With r²SCAN+D3(BJ), we obtain for Sc4Se3SCl4 (space group Fmm2) an a of 7.442 Å, a unit cell dimension b of 10.57 Å, a unit cell dimension c of 14.76 Å, a theoretical density of 3.380 g/cc, an average distance from each atom to its closest neighbor of 2.549 Å and a minimum first-shell coordination distance d_min of S of 2.586 Å.
With r²SCAN+D3(BJ), we obtain for PdGe2TeS4Se (space group P1) (on the lattice of PdPt2TeS4Se) a lowest ω_opt(Γ) (< 0 if imaginary) of 93.91 cm-1.
Calculations on LaTlSTe (space group R3m) with DFT-r2SCAN yield an a of 4.473 Å, a unit cell dimension c of 23.39 Å, a theoretical density of 6.182 g/cc, an average distance from each atom to its closest neighbor of 3.095 Å and a S–neighbour distance averaged over the 3 closest atoms of 2.884 Å.
With PET-OMat-S (machine-learned potential), we obtain for LaScAl2 (space group P4/mmm) a lowest ω_opt(Γ) (< 0 if imaginary) of 110.6 cm-1.
With GW (G₀W₀@r²SCAN), we obtain for Cs4Sn3PbSb4 (space group P3m1) ((10-10) biaxial strain, ε = -1.6%) a computed Eg (direct) of 0.510 eV.
Calculations on VAu5 (space group P2/m) ((001) biaxial strain, ε = +0.75%) with DFT-HSE06 yield a computed energy band gap of 0.0 eV.
Calculations on BaCdO2 (space group Pnma) with HISS yield a computed Eg (direct) of 3.072 eV.
Calculations on ordered Cd0.2Zn0.8Te (space group P3m1) with DFT-r2SCAN yield a volume per atom of 30 Å3/atom.
With OFR2, we obtain for BaHfAs2 (space group R-3m) an E_form of -1.2 eV atom⁻¹.
Calculations on ordered Rb0.5K2.5P (space group P3m1) ((0001) biaxial strain, ε = -0.75%) with PET-OMat-S+D3(BJ) (machine-learned potential) yield a volume per atom of 34 Å3/atom.
With DFT-PBEsol, we obtain for Sn2GeC9 (space group P3m1) a lowest ω_opt(Γ) (< 0 if imaginary) of -80.65 cm-1.
With r²SCAN+D3(BJ), we obtain for TeP2O6F2 (space group P-3) ((0001) biaxial strain, ε = -1%) a volume per atom of 14 Å3/atom.
Calculations on Y2BiO2 (space group I4/mmm) with TM yield an E_form of -2.8 eV atom⁻¹.
With r²SCAN+rVV10, we obtain for LiHfPtIn (space group F-43m) a volume per atom of 17 Å3/atom.
With DFT-r2SCAN, we obtain for W3IrPt2 (space group P4/mmm) (remark: doubtful) a phonon-limited basal-plane resistivity at 300 K of 21.38 μΩ cm, a phonon contribution to the c-axis resistivity at 300 K of 55.15 μΩ cm, a total EPC strength λ of 0.816 and an electron mean free path at 300 K of 5.569 nm.
Calculations on BaAgCuAs2 (space group I-4m2) with PET-OMAD-S (machine-learned potential) yield a volume per atom of 21 Å3/atom.
With DFT-r2SCAN, we obtain for ZnGa2SSe3 (space group P1) a hole effective mass (harmonic mean over directions) of 0.388 m_0.
With DFT (LDA), we obtain for MgLu3Y2 (space group P4/mmm) a computed energy band gap of 0.0 eV.
With PBEsol+D3(BJ), we obtain for MgGeAsP (space group I2_12_12_1) an incompressibility of 67 GPa.
With r²SCAN+SOC, we obtain for AuCuF6 (space group R-3) (shear strain of +4.5% between the [0001] and [11-20] directions) a strain energy per atom of 2.614 meV atom⁻¹ and a shear stress of 1.352 GPa.
Calculations on BSe (space group R-3m) ((0001) biaxial strain, ε = -0.8%) with rev-vdW-DF2 (remark: doubtful: the cell may not be fully relaxed) yield a volume per atom of 16 Å3/atom.
Calculations on NaIn2I3 (space group Immm) (-4.5% biaxial strain in the (010) plane) with DFT-PBEsol (remark: without LO-TO splitting) yield a top zone-centre optical mode of 176 cm-1.
Calculations on Ti2Co (space group I4/mcm) (in the Zr2Co lattice) with DFT-HSE06 yield a density of states N(E) averaged over approximately EF ± 0.2 eV of 0.767 states/eV per atom.
With SevenNet-0 (machine-learned potential), we obtain for InAl3AsSb3 (space group R3m) a lowest ω_opt(Γ) (< 0 if imaginary) of 36.31 cm-1.